Formula; Space group; Case; Theory; Remark; Result
cubic Rh; Fm-3m; silicon impurity atom on the (111) facet, silicon coverage of one atom per 8.0 Å of step, on unreconstructed vicinal (332) with terraces of width 12.3 Å and close-packed B steps exposing triangular microfacets; PBEsol; the same calculation in r2SCAN+rVV10 missed its lab check; "E_terrace − E_step (total energies at the most stable site of each kind, positive if the step is preferred) 0.42 eV; shift in step-edge energy per unit length for terrace-to-step transfer of silicon -52 meV/Å; log10 of the step-to-terrace site occupancy ratio (most stable site of each, dilute Boltzmann estimate at 25 °C) 7.0; log10 of the step-to-terrace site occupancy ratio (most stable site of each, dilute Boltzmann estimate at 200 °C) 4.4; log10 of the step-to-terrace site occupancy ratio (most stable site of each, dilute Boltzmann estimate at 400 °C) 3.1"
cubic W; Im-3m; atomic Cl adsorbate on the (110)-oriented surface, unreconstructed vicinal (5 4 -1) surface, steps along [1-11], terrace width 11.6 Å, one Cl atom per 8.2 Å of step length; r²SCAN+rVV10 on rescaled PBEsol geometries; this method missed its lab check; "E_terrace − E_step (total energies at the most stable site of each kind, positive if the step is preferred) 0.67 eV; shift in step-edge energy per unit length for terrace-to-step transfer of chlorine -81 meV/Å; log10 of the step-to-terrace site occupancy ratio (most stable site of each, dilute Boltzmann estimate at 25 °C) 11.2; log10 of the step-to-terrace site occupancy ratio (most stable site of each, dilute Boltzmann estimate at 200 °C) 7.1; log10 of the step-to-terrace site occupancy ratio (most stable site of each, dilute Boltzmann estimate at 400 °C) 5.0"